- Ti(cyclo[CCHCHCHCHCH]) adsorbed on Al-terminated Al3Ti(110): rev-vdW-DF2 shortest Ti-Ti bond length at the adsorbate/surface interface 2.61 Å, d(Ti_ads–Al_surf), shortest 2.73 Å, d(C_ads–Al_surf), shortest 2.01 Å, largest Ti-C bond length inside the adsorbate 2.40 Å, largest C-C bond length inside the adsorbate 1.46 Å
- TiF4 on Al-terminated gamma-TiAl(110): rev-vdW-DF2 shortest Ti-Ti bond length at the adsorbate/surface interface 2.66 Å, d(Ti_ads–Al_surf), shortest 2.83 Å, d(F_ads–Al_surf), shortest 1.86 Å, intra-adsorbate Ti–F bond length 2.00 Å